First-principles data

| formula | symmetry | functional | r2SCAN+SOC band gap [eV] |
|---|---|---|---|
| RaMgCr2O8 | P-3m1 | r2SCAN with spin–orbit coupling | 2.88 |
| C13H16N2S | P-1 | r2SCAN with spin–orbit coupling | 3.46 |
| C16H13BrO2S | P-1 | r2SCAN with spin–orbit coupling | 2.77 |
| KRh(SeO4)2 | R-3 | r2SCAN with spin–orbit coupling | 2.24 |
| C14H15Cl2NS | P-1 | r2SCAN with spin–orbit coupling | 3.59 |
| LaSiO3F | P-62c | r2SCAN with spin–orbit coupling | 5.42 |
| RbMgH2F | P4/mmm | r2SCAN with spin–orbit coupling | 3.39 |
| Cs2GeB4S9 | C2 | r2SCAN with spin–orbit coupling | 2.46 |
| CaSn3Te4 | Cmmm | r2SCAN with spin–orbit coupling | 0.00 |
| Sn2TeS6 | P-31m | r2SCAN with spin–orbit coupling | 0.97 |
| K3Y2RhO6 | C2/m | r2SCAN with spin–orbit coupling | 2.18 |
| TiGeSe4 | Cmc2_1 | r2SCAN with spin–orbit coupling | 0.40 |
| RbK2Cu3P2 | R-3m | r2SCAN with spin–orbit coupling | 1.45 |
| BaSiF6 | R-3m | r2SCAN with spin–orbit coupling | 8.43 |
| MgHg2Te3 | Cc | r2SCAN with spin–orbit coupling | 0.46 |
| NaScSnCl6 | P-31c | r2SCAN with spin–orbit coupling | 2.70 |